{"formula": "InAlO₂", "sg": "R-3m, No. 166", "case": "CB electrons", "xc": "r2SCAN + SOC", "remark": "The undoped crystal's own electrons and holes change the coefficient by 10 μV/K or more up to 10¹⁸ per cm³ at 300 K, up to 10¹⁹ at 600 K and up to 10²⁰ at 900 K, and the second set's often at heavier doping and lower temperature too. Those values, of which some even have their sign reversed, hang on the gap, and on giving electrons and holes the same relaxation time. r2SCAN usually makes a gap too narrow. HSE06 gives these bands a gap of 0.38 eV", "thermopower S with 1e+18 carriers/cm³ at 300 K [uV/K]": -326, "thermopower S with 1e+19 carriers/cm³ at 300 K [uV/K]": -326, "thermopower S with 1e+20 carriers/cm³ at 300 K [uV/K]": -159, "thermopower S with 1e+21 carriers/cm³ at 300 K [uV/K]": -41}